monoclinic Ga2 Te3 (Cc); r2SCAN's bands fitted to HSE06's (with spin-orbit coupling); band gap of the bands used, in HSE06 with spin-orbit coupling: 1.15 eV
rhombohedral Cu4 O8 Pt3 (R$\bar{3}$m), temperature: 600, bands: hse06, carriers: holes, doping: 19; r2SCAN's bands fitted to HSE06's (with spin-orbit coupling); band gap of the bands used, in HSE06 with spin-orbit coupling: 1.44 eV
Zn2AuInSn2Te8 (P-4), temperature: 600, bands: hse06, carriers: electrons, doping: 19; r2SCAN's bands fitted to HSE06's (with spin-orbit coupling); band gap of the bands used, in HSE06 with spin-orbit coupling: 0.70 eV
Y4C3 (I-43d); r2SCAN's bands fitted to HSE06's (with spin-orbit coupling); band gap of the bands used, in HSE06 with spin-orbit coupling: 1.13 eV
orthorhombic Pb1 Pt1 S3 (Pnma), temperature: 600, bands: hse06, carriers: electrons, doping: 19; r2SCAN's bands fitted to HSE06's (with spin-orbit coupling); band gap of the bands used, in HSE06 with spin-orbit coupling: 0.83 eV
rhombohedral K1 La1 Pb1 Sn2 Te5 (R3m), temperature: 600, bands: hse06, carriers: electrons, doping: 19; r2SCAN's bands fitted to HSE06's (with spin-orbit coupling); band gap of the bands used, in HSE06 with spin-orbit coupling: 0.60 eV
monoclinic Cu4 K1 O4 Tl3 (Cm), temperature: 300, bands: hse06, carriers: holes, doping: 19; r2SCAN's bands fitted to HSE06's (with spin-orbit coupling); band gap of the bands used, in HSE06 with spin-orbit coupling: 1.40 eV
tetragonal Ag2 B1 Ga1 O4 (I$\bar{4}$); r2SCAN's bands fitted to HSE06's (with spin-orbit coupling); band gap of the bands used, in HSE06 with spin-orbit coupling: 2.03 eV
orthorhombic Cd2 Se3 Zn1 (Imm2); r2SCAN's bands fitted to HSE06's (with spin-orbit coupling); band gap of the bands used, in HSE06 with spin-orbit coupling: 1.60 eV
monoclinic Ag2 Te17 (C2), temperature: 600, bands: hse06, carriers: electrons, doping: 19; r2SCAN's bands fitted to HSE06's (with spin-orbit coupling); band gap of the bands used, in HSE06 with spin-orbit coupling: 0.71 eV
cubic Ga4 Rb4 Sb12 Sn1 Zn6 (I$\bar{4}$3m), temperature: 600, bands: hse06, carriers: holes, doping: 19; r2SCAN's bands fitted to HSE06's (with spin-orbit coupling); band gap of the bands used, in HSE06 with spin-orbit coupling: 1.16 eV
BiIrSe3 (Pnma), temperature: 600, bands: hse06, carriers: electrons, doping: 19; r2SCAN's bands fitted to HSE06's (with spin-orbit coupling); band gap of the bands used, in HSE06 with spin-orbit coupling: 0.67 eV
rhombohedral ordered GeTe$_{0.8}$Se$_{0.2}$ (R3m), temperature: 600, bands: hse06, carriers: electrons, doping: 19; r2SCAN's bands fitted to HSE06's (with spin-orbit coupling); band gap of the bands used, in HSE06 with spin-orbit coupling: 0.59 eV
monoclinic Cu1 In1 Mg1 Te3 (Cm); r2SCAN's bands fitted to HSE06's (with spin-orbit coupling); band gap of the bands used, in HSE06 with spin-orbit coupling: 1.24 eV
triclinic Cu2 O4 W1 (P$\bar{1}$); r2SCAN's bands fitted to HSE06's (with spin-orbit coupling); band gap of the bands used, in HSE06 with spin-orbit coupling: 2.29 eV
CsAg3S2 (P-3m1), temperature: 900, bands: hse06, carriers: holes, doping: 19; r2SCAN's bands fitted to HSE06's (with spin-orbit coupling); band gap of the bands used, in HSE06 with spin-orbit coupling: 2.99 eV